We ran transition-state theory on optB88-vdW//r2SCAN+rVV10 (no better than guessing on published processes) on the initial uptake of bis(ethylcyclopentadienyl)ruthenium after the inhibitor (dimethylamino)trimethylsilane (100 Pa; a layer with a one-molecule gap in each cell wherever it stays, which leaves SiOCH with none) on clean Mo(110) vs. SiOCH modelled as methylated a-SiO₂ with 2.8 Si-CH₃/nm² and 1.4 OH/nm² (precursor at 10 Pa) (remark: r2SCAN+rVV10 missed its lab check on sticking probabilities; first steps on ideal surfaces, not a film's selectivity; one patch of a glass that a learned potential made; the slab may have a lower form; this approach missed its lab check on selectivity; uptake on Mo(110) may be too high; uptake on SiOCH may be too high) and found that its log10 of the uptake rate on Mo(110) over that on SiOCH (250 °C) is 14.7 and its log10 of the uptake rate on Mo(110) over that on SiOCH (350 °C) is 12.4.